Relaxed structures from a DFT study of these cases:
- a 2-atom Au cluster on TiN(111), with a full layer of F in the places of the next N
- a single Au adatom on TiN(111), with a full layer of F in the places of the next N
- a 3-atom Au cluster on TiN(111), with a full layer of F in the places of the next N
- a 4-atom Au cluster on TiN(111), with a full layer of F in the places of the next N
- a 5-atom Au cluster on TiN(111), with a full layer of F in the places of the next N
- a 6-atom Au cluster on TiN(111), with a full layer of F in the places of the next N

They can include metastable forms and reference structures, such as a clean host or a free molecule. Learned potentials proposed many of the starting structures, and made any amorphous part.

A slab (Au4F12N36O12Ti48), relaxed in PBEsol with the first 48 atoms held:
112
Lattice="10.3475 0 0 -5.1737 8.9612 0 0 0 27.9" pbc="T T F"
O 1.725 0 2
O 6.898 0 2
O -0.862 1.494 2
O 4.311 1.494 2
O 1.725 2.987 2
O 6.898 2.987 2
O -0.862 4.481 2
O 4.311 4.481 2
O -3.449 5.974 2
O 1.725 5.974 2
O -0.862 7.468 2
O 4.311 7.468 2
Ti 3.449 0 2.95
Ti 8.623 0 2.95
Ti 0.862 1.494 2.95
Ti 6.036 1.494 2.95
Ti -1.725 2.987 2.95
Ti 3.449 2.987 2.95
Ti 0.862 4.481 2.95
Ti 6.036 4.481 2.95
Ti -1.725 5.974 2.95
Ti 3.449 5.974 2.95
Ti -4.312 7.468 2.95
Ti 0.862 7.468 2.95
N 0 0 4.17
N 5.174 0 4.17
N 2.587 1.494 4.17
N 7.761 1.494 4.17
N 0 2.987 4.17
N 5.174 2.987 4.17
N -2.587 4.481 4.17
N 2.587 4.481 4.17
N 0 5.974 4.17
N 5.174 5.974 4.17
N -2.587 7.468 4.17
N 2.587 7.468 4.17
Ti 1.725 0 5.389
Ti 6.898 0 5.389
Ti -0.862 1.494 5.389
Ti 4.311 1.494 5.389
Ti 1.725 2.987 5.389
Ti 6.898 2.987 5.389
Ti -0.862 4.481 5.389
Ti 4.311 4.481 5.389
Ti -3.449 5.974 5.389
Ti 1.725 5.974 5.389
Ti -0.862 7.468 5.389
Ti 4.311 7.468 5.389
N 3.451 0 6.611
N 8.622 0.001 6.615
N 0.862 1.494 6.611
N 6.035 1.493 6.611
N -1.724 2.987 6.611
N 3.449 2.986 6.615
N 0.862 4.48 6.611
N 6.035 4.482 6.612
N -1.724 5.974 6.614
N 3.451 5.974 6.612
N 0.862 7.469 6.611
N 6.035 7.466 6.612
Ti 5.174 0.001 7.849
Ti -0.001 2.987 7.848
Ti 5.178 2.987 7.849
Ti 2.585 4.484 7.848
Ti 7.758 4.477 7.849
Ti -2.589 7.472 7.848
Ti 2.586 7.464 7.848
Ti -5.17 8.96 7.849
Ti 2.584 1.489 7.852
Ti 7.757 1.499 7.852
Ti 0.007 5.975 7.85
Ti 5.174 5.974 7.854
N 1.725 0.002 9.033
N 6.899 2.984 9.034
N 1.723 5.974 9.032
N 6.894 0.001 9.056
N -0.861 1.496 9.055
N 4.314 1.491 9.056
N 1.721 2.987 9.054
N -0.861 4.478 9.054
N 4.314 4.486 9.061
N 6.894 5.975 9.06
N -0.861 7.471 9.054
N 4.314 7.463 9.06
Ti 3.434 0.001 10.127
Ti 8.622 0.001 10.125
Ti 0.871 1.48 10.126
Ti 6.044 1.508 10.135
Ti 3.449 2.986 10.126
Ti 8.607 2.986 10.127
Ti 6.053 4.45 10.12
Ti 0.87 4.494 10.126
Ti -1.724 5.974 10.123
Ti 3.413 5.975 10.12
Ti -4.294 7.498 10.12
Ti 0.87 7.454 10.126
F -0.002 8.954 11.349
F 2.585 1.497 11.375
F 7.768 1.489 11.371
F 0.001 2.987 11.354
F 5.168 2.995 11.374
F -2.585 4.487 11.379
F 2.59 4.483 11.382
F -0.004 5.974 11.378
F 5.177 5.979 11.415
F -2.59 7.463 11.382
F 2.59 7.466 11.382
F 5.172 8.958 11.382
Au 5.495 5.562 13.721
Au 5.892 0.84 14.703
Au 5.824 3.303 15.053
Au 5.902 5.64 16.226

A slab (Au5F12N36O12Ti48, net moment 0.7 μB), relaxed in r2SCAN+rVV10 with the first 48 atoms held:
113
Lattice="10.3475 0 0 -5.1737 8.9612 0 0 0 27.9" pbc="T T F"
O 1.725 0 2
O 6.898 0 2
O -0.862 1.494 2
O 4.311 1.494 2
O 1.725 2.987 2
O 6.898 2.987 2
O -0.862 4.481 2
O 4.311 4.481 2
O -3.449 5.974 2
O 1.725 5.974 2
O -0.862 7.468 2
O 4.311 7.468 2
Ti 3.449 0 2.95
Ti 8.623 0 2.95
Ti 0.862 1.494 2.95
Ti 6.036 1.494 2.95
Ti -1.725 2.987 2.95
Ti 3.449 2.987 2.95
Ti 0.862 4.481 2.95
Ti 6.036 4.481 2.95
Ti -1.725 5.974 2.95
Ti 3.449 5.974 2.95
Ti -4.312 7.468 2.95
Ti 0.862 7.468 2.95
N 0 0 4.17
N 5.174 0 4.17
N 2.587 1.494 4.17
N 7.761 1.494 4.17
N 0 2.987 4.17
N 5.174 2.987 4.17
N -2.587 4.481 4.17
N 2.587 4.481 4.17
N 0 5.974 4.17
N 5.174 5.974 4.17
N -2.587 7.468 4.17
N 2.587 7.468 4.17
Ti 1.725 0 5.389
Ti 6.898 0 5.389
Ti -0.862 1.494 5.389
Ti 4.311 1.494 5.389
Ti 1.725 2.987 5.389
Ti 6.898 2.987 5.389
Ti -0.862 4.481 5.389
Ti 4.311 4.481 5.389
Ti -3.449 5.974 5.389
Ti 1.725 5.974 5.389
Ti -0.862 7.468 5.389
Ti 4.311 7.468 5.389
N 3.449 0.002 6.623
N 0.864 1.494 6.623
N 6.036 1.494 6.628
N -1.726 2.989 6.623
N 3.449 2.987 6.623
N 0.863 4.481 6.628
N 6.038 4.482 6.624
N -1.726 5.973 6.624
N 3.449 5.976 6.624
N -4.312 7.467 6.628
N 0.864 7.468 6.624
N 3.448 8.959 6.624
Ti -0.003 0.007 7.873
Ti 2.586 1.493 7.871
Ti 7.766 1.494 7.874
Ti -0.004 2.982 7.873
Ti 5.171 2.994 7.873
Ti -2.587 4.481 7.875
Ti 2.594 4.482 7.873
Ti -0.002 5.979 7.874
Ti 5.17 5.968 7.877
Ti -2.58 7.469 7.872
Ti 2.587 7.468 7.875
Ti -0.004 8.955 7.873
N 1.729 0.008 9.079
N -0.86 1.491 9.066
N 4.308 1.497 9.086
N 1.729 2.986 9.085
N 6.903 2.989 9.083
N -0.869 4.479 9.089
N 4.312 4.483 9.069
N -3.447 5.969 9.092
N 1.725 5.979 9.083
N -0.866 7.469 9.066
N 4.306 7.467 9.092
N 1.727 8.955 9.088
Ti 8.632 0.02 10.179
Ti 0.848 1.494 10.171
Ti 6.04 1.495 10.169
Ti 3.461 3.007 10.175
Ti 8.633 2.963 10.172
Ti 0.862 4.483 10.17
Ti 6.018 4.471 10.177
Ti -1.712 5.993 10.179
Ti 3.45 5.953 10.177
Ti -4.305 7.479 10.167
Ti 0.838 7.464 10.172
Ti -1.718 8.949 10.171
F 0.016 0.009 11.405
F 5.177 0.006 11.417
F 2.588 1.497 11.388
F 7.749 1.497 11.428
F 0.004 2.993 11.418
F 5.174 2.966 11.42
F -2.577 4.464 11.375
F 2.569 4.471 11.421
F 0.009 5.966 11.427
F 5.182 5.988 11.378
F -2.588 7.486 11.405
F 2.567 7.468 11.376
Au 5.896 4.576 14.206
Au 3.627 5.896 14.221
Au -2.184 5.96 14.263
Au 5.972 7.326 14.263
Au 3.698 8.549 14.266

A slab (Au5F12N36O12Ti48, net moment 0.7 μB), relaxed in r2SCAN+rVV10 with the first 48 atoms held:
113
Lattice="10.3475 0 0 -5.1737 8.9612 0 0 0 27.9" pbc="T T F"
O 1.725 0 2
O 6.898 0 2
O -0.862 1.494 2
O 4.311 1.494 2
O 1.725 2.987 2
O 6.898 2.987 2
O -0.862 4.481 2
O 4.311 4.481 2
O -3.449 5.974 2
O 1.725 5.974 2
O -0.862 7.468 2
O 4.311 7.468 2
Ti 3.449 0 2.95
Ti 8.623 0 2.95
Ti 0.862 1.494 2.95
Ti 6.036 1.494 2.95
Ti -1.725 2.987 2.95
Ti 3.449 2.987 2.95
Ti 0.862 4.481 2.95
Ti 6.036 4.481 2.95
Ti -1.725 5.974 2.95
Ti 3.449 5.974 2.95
Ti -4.312 7.468 2.95
Ti 0.862 7.468 2.95
N 0 0 4.17
N 5.174 0 4.17
N 2.587 1.494 4.17
N 7.761 1.494 4.17
N 0 2.987 4.17
N 5.174 2.987 4.17
N -2.587 4.481 4.17
N 2.587 4.481 4.17
N 0 5.974 4.17
N 5.174 5.974 4.17
N -2.587 7.468 4.17
N 2.587 7.468 4.17
Ti 1.725 0 5.389
Ti 6.898 0 5.389
Ti -0.862 1.494 5.389
Ti 4.311 1.494 5.389
Ti 1.725 2.987 5.389
Ti 6.898 2.987 5.389
Ti -0.862 4.481 5.389
Ti 4.311 4.481 5.389
Ti -3.449 5.974 5.389
Ti 1.725 5.974 5.389
Ti -0.862 7.468 5.389
Ti 4.311 7.468 5.389
N 8.623 0.003 6.624
N 0.862 1.495 6.627
N 6.038 1.494 6.621
N -1.724 2.986 6.622
N 3.448 2.989 6.624
N 0.864 4.48 6.622
N 6.036 4.482 6.627
N -1.725 5.976 6.624
N 3.449 5.973 6.621
N -4.31 7.468 6.621
N 0.862 7.468 6.627
N -1.725 8.96 6.621
Ti 5.171 0.007 7.872
Ti 2.592 1.491 7.872
Ti 7.759 1.497 7.872
Ti -0.004 2.994 7.874
Ti 5.174 2.981 7.871
Ti -2.581 4.479 7.875
Ti 2.585 4.484 7.873
Ti -0.001 5.968 7.874
Ti 5.17 5.981 7.871
Ti -2.59 7.472 7.87
Ti 2.592 7.465 7.871
Ti 5.173 8.956 7.874
N 6.897 0.008 9.086
N 4.312 1.491 9.061
N 9.481 1.497 9.094
N 1.725 2.992 9.092
N 6.9 2.983 9.081
N -0.861 4.478 9.067
N 4.307 4.485 9.088
N -3.45 5.977 9.087
N 1.728 5.971 9.08
N -0.865 7.468 9.09
N 4.313 7.469 9.063
N -3.445 8.955 9.079
Ti 3.452 0.02 10.171
Ti 0.871 1.482 10.173
Ti 6.012 1.505 10.172
Ti -1.726 3.011 10.178
Ti 3.465 2.966 10.169
Ti 0.844 4.494 10.177
Ti 6.038 4.472 10.17
Ti -1.716 5.952 10.171
Ti 3.452 6.001 10.173
Ti 0.871 7.463 10.168
Ti 6.019 7.474 10.171
Ti 3.455 8.94 10.171
F 2.597 1.499 11.411
F 7.75 1.488 11.384
F 0.009 2.979 11.377
F 5.172 2.995 11.425
F 2.604 4.479 11.37
F 7.742 4.491 11.425
F -0.01 6.001 11.409
F 5.178 5.97 11.411
F -2.586 7.465 11.39
F 2.58 7.474 11.432
F 0.004 8.956 11.41
F 5.163 8.953 11.408
Au -0.884 1.668 14.211
Au -0.859 4.293 14.203
Au 1.437 0.38 14.303
Au 1.545 2.959 14.278
Au 1.485 5.538 14.273

A slab (Au5F12N36O12Ti48, net moment 0.7 μB), relaxed in r2SCAN+rVV10 with the first 48 atoms held:
113
Lattice="10.3475 0 0 -5.1737 8.9612 0 0 0 27.9" pbc="T T F"
O 1.725 0 2
O 6.898 0 2
O -0.862 1.494 2
O 4.311 1.494 2
O 1.725 2.987 2
O 6.898 2.987 2
O -0.862 4.481 2
O 4.311 4.481 2
O -3.449 5.974 2
O 1.725 5.974 2
O -0.862 7.468 2
O 4.311 7.468 2
Ti 3.449 0 2.95
Ti 8.623 0 2.95
Ti 0.862 1.494 2.95
Ti 6.036 1.494 2.95
Ti -1.725 2.987 2.95
Ti 3.449 2.987 2.95
Ti 0.862 4.481 2.95
Ti 6.036 4.481 2.95
Ti -1.725 5.974 2.95
Ti 3.449 5.974 2.95
Ti -4.312 7.468 2.95
Ti 0.862 7.468 2.95
N 0 0 4.17
N 5.174 0 4.17
N 2.587 1.494 4.17
N 7.761 1.494 4.17
N 0 2.987 4.17
N 5.174 2.987 4.17
N -2.587 4.481 4.17
N 2.587 4.481 4.17
N 0 5.974 4.17
N 5.174 5.974 4.17
N -2.587 7.468 4.17
N 2.587 7.468 4.17
Ti 1.725 0 5.389
Ti 6.898 0 5.389
Ti -0.862 1.494 5.389
Ti 4.311 1.494 5.389
Ti 1.725 2.987 5.389
Ti 6.898 2.987 5.389
Ti -0.862 4.481 5.389
Ti 4.311 4.481 5.389
Ti -3.449 5.974 5.389
Ti 1.725 5.974 5.389
Ti -0.862 7.468 5.389
Ti 4.311 7.468 5.389
N 3.449 0.001 6.623
N 0.863 1.494 6.623
N 6.036 1.494 6.626
N -1.725 2.988 6.623
N 3.449 2.987 6.624
N 0.863 4.481 6.626
N 6.037 4.481 6.624
N -1.726 5.973 6.624
N 3.449 5.975 6.624
N -4.312 7.467 6.626
N 0.863 7.468 6.623
N 3.449 8.96 6.624
Ti -0.001 0.004 7.873
Ti 2.587 1.492 7.872
Ti 7.765 1.494 7.873
Ti -0.003 2.984 7.872
Ti 5.173 2.992 7.873
Ti 2.592 4.482 7.874
Ti 7.76 4.479 7.873
Ti -0.002 5.977 7.874
Ti 5.171 5.97 7.877
Ti -2.582 7.469 7.873
Ti 2.587 7.467 7.874
Ti -0.002 8.958 7.872
N 1.728 0.006 9.079
N -0.86 1.491 9.069
N 4.31 1.496 9.083
N 1.728 2.988 9.084
N 6.901 2.988 9.082
N -0.867 4.479 9.085
N 4.312 4.482 9.073
N 1.724 5.977 9.082
N 6.899 5.97 9.089
N -0.866 7.469 9.069
N 4.308 7.467 9.09
N 1.726 8.956 9.086
Ti 8.63 0.014 10.177
Ti 0.853 1.495 10.169
Ti 6.038 1.495 10.169
Ti 3.458 3.001 10.174
Ti 8.63 2.969 10.169
Ti 0.861 4.484 10.17
Ti 6.023 4.472 10.176
Ti -1.716 5.987 10.177
Ti 3.448 5.96 10.177
Ti -4.305 7.477 10.169
Ti 0.842 7.464 10.17
Ti -1.719 8.953 10.17
F 0.017 0.011 11.4
F 5.176 0.004 11.415
F 2.588 1.496 11.394
F 7.751 1.498 11.423
F 0.002 2.991 11.415
F 5.173 2.969 11.418
F 2.572 4.469 11.416
F 7.77 4.463 11.382
F 0.005 5.968 11.425
F 5.18 5.985 11.378
F -2.582 7.483 11.404
F 2.566 7.47 11.379
Au 5.598 4.605 14.222
Au 3.425 6.075 14.191
Au -2.394 5.826 14.278
Au 5.864 7.341 14.26
Au 3.682 8.719 14.253

A slab (Au5F12N36O12Ti48, net moment 0.8 μB), relaxed in r2SCAN+rVV10 with the first 48 atoms held:
113
Lattice="10.3475 0 0 -5.1737 8.9612 0 0 0 27.9" pbc="T T F"
O 1.725 0 2
O 6.898 0 2
O -0.862 1.494 2
O 4.311 1.494 2
O 1.725 2.987 2
O 6.898 2.987 2
O -0.862 4.481 2
O 4.311 4.481 2
O -3.449 5.974 2
O 1.725 5.974 2
O -0.862 7.468 2
O 4.311 7.468 2
Ti 3.449 0 2.95
Ti 8.623 0 2.95
Ti 0.862 1.494 2.95
Ti 6.036 1.494 2.95
Ti -1.725 2.987 2.95
Ti 3.449 2.987 2.95
Ti 0.862 4.481 2.95
Ti 6.036 4.481 2.95
Ti -1.725 5.974 2.95
Ti 3.449 5.974 2.95
Ti -4.312 7.468 2.95
Ti 0.862 7.468 2.95
N 0 0 4.17
N 5.174 0 4.17
N 2.587 1.494 4.17
N 7.761 1.494 4.17
N 0 2.987 4.17
N 5.174 2.987 4.17
N -2.587 4.481 4.17
N 2.587 4.481 4.17
N 0 5.974 4.17
N 5.174 5.974 4.17
N -2.587 7.468 4.17
N 2.587 7.468 4.17
Ti 1.725 0 5.389
Ti 6.898 0 5.389
Ti -0.862 1.494 5.389
Ti 4.311 1.494 5.389
Ti 1.725 2.987 5.389
Ti 6.898 2.987 5.389
Ti -0.862 4.481 5.389
Ti 4.311 4.481 5.389
Ti -3.449 5.974 5.389
Ti 1.725 5.974 5.389
Ti -0.862 7.468 5.389
Ti 4.311 7.468 5.389
N 3.45 0.001 6.625
N 8.624 0.001 6.623
N 0.864 1.494 6.623
N 6.037 1.495 6.624
N -1.724 2.989 6.625
N 3.451 2.987 6.623
N 0.862 4.483 6.624
N 6.037 4.482 6.623
N -1.723 5.975 6.624
N 3.451 5.976 6.625
N -4.31 7.469 6.624
N 0.862 7.468 6.623
Ti 0.001 0.002 7.871
Ti 5.176 0 7.872
Ti 2.586 1.497 7.874
Ti 7.761 1.492 7.874
Ti 0.002 2.987 7.869
Ti 5.175 2.989 7.869
Ti -2.586 4.484 7.873
Ti 2.588 4.48 7.87
Ti 0 5.977 7.875
Ti 5.178 5.975 7.874
Ti -2.585 7.467 7.873
Ti 2.587 7.471 7.87
N 1.726 0.001 9.085
N 6.901 0.003 9.074
N -0.859 1.492 9.08
N 4.313 1.496 9.085
N 1.728 2.984 9.072
N 6.898 2.99 9.083
N -0.861 4.485 9.09
N 4.311 4.481 9.08
N -3.45 5.974 9.078
N 1.722 5.977 9.083
N -0.859 7.466 9.087
N 4.311 7.471 9.084
Ti 8.618 0.004 10.171
Ti 0.863 1.501 10.171
Ti 6.041 1.49 10.171
Ti -1.72 2.982 10.169
Ti 3.445 2.991 10.17
Ti 0.877 4.464 10.164
Ti 6.033 4.485 10.169
Ti -1.74 5.981 10.176
Ti 3.448 5.973 10.17
Ti -4.308 7.464 10.17
Ti 0.871 7.485 10.171
Ti -1.721 8.958 10.175
F 0 0.003 11.405
F 5.177 0.008 11.422
F 2.59 1.496 11.412
F 7.763 1.499 11.42
F 0.001 2.992 11.419
F 5.174 2.987 11.408
F 2.59 4.484 11.419
F 7.749 4.46 11.404
F 0.033 5.968 11.386
F 5.171 5.976 11.414
F -2.601 7.487 11.415
F 2.593 7.469 11.416
Au -1.306 5.806 13.745
Au -0.333 8.052 14.688
Au 7.694 4.134 15.264
Au -1.672 6.264 16.366
Au -0.588 8.402 17.293

A slab (Au5F12N36O12Ti48, net moment 0.8 μB), relaxed in RPBE with the first 48 atoms held:
113
Lattice="10.3475 0 0 -5.1737 8.9612 0 0 0 27.9" pbc="T T F"
O 1.725 0 2
O 6.898 0 2
O -0.862 1.494 2
O 4.311 1.494 2
O 1.725 2.987 2
O 6.898 2.987 2
O -0.862 4.481 2
O 4.311 4.481 2
O -3.449 5.974 2
O 1.725 5.974 2
O -0.862 7.468 2
O 4.311 7.468 2
Ti 3.449 0 2.95
Ti 8.623 0 2.95
Ti 0.862 1.494 2.95
Ti 6.036 1.494 2.95
Ti -1.725 2.987 2.95
Ti 3.449 2.987 2.95
Ti 0.862 4.481 2.95
Ti 6.036 4.481 2.95
Ti -1.725 5.974 2.95
Ti 3.449 5.974 2.95
Ti -4.312 7.468 2.95
Ti 0.862 7.468 2.95
N 0 0 4.17
N 5.174 0 4.17
N 2.587 1.494 4.17
N 7.761 1.494 4.17
N 0 2.987 4.17
N 5.174 2.987 4.17
N -2.587 4.481 4.17
N 2.587 4.481 4.17
N 0 5.974 4.17
N 5.174 5.974 4.17
N -2.587 7.468 4.17
N 2.587 7.468 4.17
Ti 1.725 0 5.389
Ti 6.898 0 5.389
Ti -0.862 1.494 5.389
Ti 4.311 1.494 5.389
Ti 1.725 2.987 5.389
Ti 6.898 2.987 5.389
Ti -0.862 4.481 5.389
Ti 4.311 4.481 5.389
Ti -3.449 5.974 5.389
Ti 1.725 5.974 5.389
Ti -0.862 7.468 5.389
Ti 4.311 7.468 5.389
N 3.448 0 6.657
N 0.864 1.492 6.657
N 6.036 1.492 6.663
N -1.726 2.987 6.657
N 3.448 2.985 6.657
N 0.862 4.48 6.663
N 6.037 4.48 6.657
N -1.726 5.972 6.658
N 3.448 5.975 6.658
N -4.312 7.467 6.663
N 0.864 7.467 6.658
N 3.448 8.959 6.658
Ti 10.344 0.004 7.924
Ti 2.586 1.491 7.924
Ti 7.767 1.491 7.923
Ti -0.004 2.979 7.923
Ti 5.17 2.991 7.922
Ti 2.593 4.479 7.923
Ti 7.76 4.478 7.924
Ti -0.004 5.978 7.923
Ti 5.17 5.966 7.923
Ti -2.58 7.466 7.923
Ti 2.586 7.466 7.925
Ti -0.004 8.954 7.924
N 9.486 1.49 9.135
N 4.311 4.479 9.134
N -0.863 7.466 9.135
N 1.727 0.002 9.165
N 4.305 1.491 9.166
N 1.727 2.98 9.166
N 6.9 2.99 9.164
N -0.868 4.477 9.167
N 1.727 5.976 9.165
N 6.9 5.967 9.167
N 4.306 7.465 9.168
N 1.726 8.954 9.168
Ti 8.636 0.021 10.272
Ti 0.836 1.49 10.271
Ti 6.036 1.493 10.268
Ti 3.462 3.008 10.27
Ti 8.634 2.959 10.269
Ti 0.863 4.479 10.268
Ti 6.008 4.478 10.27
Ti 3.462 5.948 10.271
Ti -1.71 5.995 10.271
Ti -4.311 7.466 10.27
Ti 0.835 7.463 10.271
Ti -1.713 8.935 10.271
F 2.587 1.492 11.536
F 7.762 4.473 11.531
F 2.584 7.464 11.536
F 5.178 0.003 11.576
F 7.75 1.492 11.58
F 0.002 2.991 11.576
F 5.174 2.979 11.581
F 2.581 4.474 11.58
F 0.005 5.963 11.581
F 5.177 5.977 11.574
F -2.591 7.465 11.576
F 5.177 8.954 11.575
Au 9.131 0.999 15.721
Au -1.958 7.097 15.838
Au -4.13 8.596 15.786
Au 3.753 7.267 15.909
Au 6.016 5.807 15.976

A slab (Au5F12N36O12Ti48, net moment 0.6 μB), relaxed in PBEsol with the first 48 atoms held:
113
Lattice="10.3475 0 0 -5.1737 8.9612 0 0 0 27.9" pbc="T T F"
O 1.725 0 2
O 6.898 0 2
O -0.862 1.494 2
O 4.311 1.494 2
O 1.725 2.987 2
O 6.898 2.987 2
O -0.862 4.481 2
O 4.311 4.481 2
O -3.449 5.974 2
O 1.725 5.974 2
O -0.862 7.468 2
O 4.311 7.468 2
Ti 3.449 0 2.95
Ti 8.623 0 2.95
Ti 0.862 1.494 2.95
Ti 6.036 1.494 2.95
Ti -1.725 2.987 2.95
Ti 3.449 2.987 2.95
Ti 0.862 4.481 2.95
Ti 6.036 4.481 2.95
Ti -1.725 5.974 2.95
Ti 3.449 5.974 2.95
Ti -4.312 7.468 2.95
Ti 0.862 7.468 2.95
N 0 0 4.17
N 5.174 0 4.17
N 2.587 1.494 4.17
N 7.761 1.494 4.17
N 0 2.987 4.17
N 5.174 2.987 4.17
N -2.587 4.481 4.17
N 2.587 4.481 4.17
N 0 5.974 4.17
N 5.174 5.974 4.17
N -2.587 7.468 4.17
N 2.587 7.468 4.17
Ti 1.725 0 5.389
Ti 6.898 0 5.389
Ti -0.862 1.494 5.389
Ti 4.311 1.494 5.389
Ti 1.725 2.987 5.389
Ti 6.898 2.987 5.389
Ti -0.862 4.481 5.389
Ti 4.311 4.481 5.389
Ti -3.449 5.974 5.389
Ti 1.725 5.974 5.389
Ti -0.862 7.468 5.389
Ti 4.311 7.468 5.389
N 3.449 0.001 6.611
N 0.864 1.494 6.611
N 6.036 1.494 6.614
N -1.725 2.988 6.611
N 3.449 2.987 6.612
N 0.862 4.481 6.614
N 6.037 4.481 6.612
N -1.726 5.973 6.612
N 3.449 5.975 6.612
N -4.312 7.467 6.614
N 0.863 7.468 6.611
N 3.449 8.96 6.612
Ti -0.001 0.005 7.849
Ti 2.587 1.493 7.849
Ti 7.765 1.494 7.849
Ti -0.002 2.983 7.849
Ti 5.173 2.992 7.849
Ti 2.591 4.482 7.85
Ti 7.76 4.48 7.85
Ti -0.002 5.979 7.849
Ti -2.582 7.469 7.849
Ti 2.586 7.467 7.85
Ti -0.002 8.958 7.849
Ti 5.171 5.97 7.851
N -0.861 1.493 9.039
N 4.312 4.482 9.041
N -0.863 7.469 9.039
N 1.727 0.005 9.05
N 4.309 1.495 9.054
N 1.727 2.986 9.054
N 6.901 2.989 9.051
N -0.866 4.48 9.054
N -3.448 5.971 9.056
N 1.724 5.977 9.051
N 4.309 7.468 9.056
N 1.725 8.958 9.054
Ti 8.629 0.013 10.128
Ti 0.85 1.492 10.127
Ti 6.038 1.496 10.125
Ti 3.457 3.001 10.13
Ti 8.628 2.974 10.127
Ti 0.863 4.483 10.125
Ti 6.023 4.476 10.13
Ti -1.717 5.987 10.128
Ti 3.452 5.961 10.13
Ti -4.308 7.474 10.125
Ti 0.848 7.466 10.127
Ti -1.72 8.95 10.127
F -2.58 4.474 11.347
F 2.579 7.47 11.348
F 0.005 0.003 11.368
F 5.176 0.004 11.373
F 2.588 1.496 11.354
F 7.756 1.494 11.378
F 0.002 2.991 11.373
F 5.175 2.977 11.376
F 2.577 4.477 11.376
F 0.002 5.971 11.378
F 5.178 5.982 11.354
F -2.587 7.474 11.369
Au 5.806 4.376 14.5
Au 3.542 5.684 14.511
Au -2.292 5.749 14.676
Au 5.867 7.096 14.681
Au 3.607 8.318 14.689

A slab (Au5F12N36O12Ti48, net moment 0.8 μB), relaxed in RPBE with the first 48 atoms held:
113
Lattice="10.3475 0 0 -5.1737 8.9612 0 0 0 27.9" pbc="T T F"
O 1.725 0 2
O 6.898 0 2
O -0.862 1.494 2
O 4.311 1.494 2
O 1.725 2.987 2
O 6.898 2.987 2
O -0.862 4.481 2
O 4.311 4.481 2
O -3.449 5.974 2
O 1.725 5.974 2
O -0.862 7.468 2
O 4.311 7.468 2
Ti 3.449 0 2.95
Ti 8.623 0 2.95
Ti 0.862 1.494 2.95
Ti 6.036 1.494 2.95
Ti -1.725 2.987 2.95
Ti 3.449 2.987 2.95
Ti 0.862 4.481 2.95
Ti 6.036 4.481 2.95
Ti -1.725 5.974 2.95
Ti 3.449 5.974 2.95
Ti -4.312 7.468 2.95
Ti 0.862 7.468 2.95
N 0 0 4.17
N 5.174 0 4.17
N 2.587 1.494 4.17
N 7.761 1.494 4.17
N 0 2.987 4.17
N 5.174 2.987 4.17
N -2.587 4.481 4.17
N 2.587 4.481 4.17
N 0 5.974 4.17
N 5.174 5.974 4.17
N -2.587 7.468 4.17
N 2.587 7.468 4.17
Ti 1.725 0 5.389
Ti 6.898 0 5.389
Ti -0.862 1.494 5.389
Ti 4.311 1.494 5.389
Ti 1.725 2.987 5.389
Ti 6.898 2.987 5.389
Ti -0.862 4.481 5.389
Ti 4.311 4.481 5.389
Ti -3.449 5.974 5.389
Ti 1.725 5.974 5.389
Ti -0.862 7.468 5.389
Ti 4.311 7.468 5.389
N 3.449 0 6.66
N 8.623 0 6.659
N 0.861 1.493 6.658
N 6.035 1.495 6.659
N -1.725 2.987 6.661
N 3.45 2.987 6.659
N 0.861 4.482 6.659
N 6.035 4.481 6.659
N -1.724 5.974 6.659
N 3.449 5.975 6.661
N -4.312 7.468 6.659
N 0.861 7.467 6.658
Ti 0 0.001 7.926
Ti 5.177 0 7.924
Ti 2.584 1.496 7.924
Ti 7.759 1.492 7.925
Ti 0.003 2.987 7.923
Ti 5.174 2.988 7.924
Ti -2.59 4.484 7.925
Ti 2.585 4.479 7.924
Ti 0 5.975 7.926
Ti 5.176 5.974 7.926
Ti -2.589 7.465 7.923
Ti 2.584 7.471 7.924
N 6.896 0.001 9.148
N 1.724 2.987 9.148
N -3.45 5.974 9.149
N 1.721 0 9.159
N 4.312 1.497 9.163
N 9.485 1.491 9.164
N 6.895 2.988 9.161
N -0.861 4.482 9.164
N 4.311 4.481 9.163
N 1.721 5.975 9.161
N -0.861 7.467 9.163
N 4.312 7.469 9.165
Ti 3.446 0 10.267
Ti 0.869 1.502 10.268
Ti 6.042 1.485 10.268
Ti 3.436 2.99 10.269
Ti 8.621 2.987 10.269
Ti 0.871 4.471 10.269
Ti 6.042 4.49 10.269
Ti -1.737 5.976 10.27
Ti 3.444 5.974 10.272
Ti -4.303 7.459 10.269
Ti 0.871 7.476 10.272
Ti 3.431 8.959 10.27
F 5.168 0.005 11.568
F 10.346 0 11.554
F 2.588 1.492 11.573
F 7.761 1.495 11.575
F 0 2.986 11.57
F 5.173 2.987 11.558
F 2.588 4.482 11.575
F 7.758 4.481 11.569
F 0 5.973 11.554
F 5.17 5.975 11.572
F -2.586 7.473 11.574
F 2.584 7.469 11.582
Au -0.193 4.467 15.604
Au 1.208 6.751 15.932
Au 7.523 4.45 16.21
Au -1.535 6.744 16.51
Au -0.104 8.944 16.797
